Calculated properties

At the HSE06+D3 level, Cl6PdS2 (space group P-1, #2) (at 2 GPa) shows a longest distance from Cl to its first shell of neighbours of 2.293 Å and a change in volume of -12.42 %.

According to r2SCAN, InCl (indium chloride) (space group Cmcm, #63) (+1.5% biaxial strain in the (001) plane) has a longest distance from Cl to its first shell of neighbours of 3.151 Å and a strain normal to the (001) plane of -1.539 %.